Task: estimate the PET-OMAD-S (machine-learned potential) result for Ag3Au5Sn (space group Imm2).
Answer: B0 125 GPa

Q: What does r2SCAN+D3(BJ)-ATM give for a sheet of SnBiSbTe4?
A: The E_vac − E_VBM is 5.09 eV.